According to optB88-vdW, B2H6 adsorbate on a clean TiSi2(001) substrate (C54 phase) (intact molecule, surface coverage 0.64 nm^-2) (remark: the thin slab distorts; the surface is metastable, as it has a lower form; at best metastable, as a reacted form is lower in r2SCAN+rVV10) has a shortest B-Ti bond length between adsorbate and surface of 2.40 Å.
According to RPBE, the B2H6 + bare TiN(111) (Ti-terminated) system (coverage 1.08 per nm², reacted: split into 2 × BH2 (on Ti) and 2 × H (on Ti), 4 B-H bonds opened) (remark: may include a change of the slab's magnetic state; the slab's magnetism is unchecked) has a shortest B-Ti bond length between adsorbate and surface of 2.11 Å.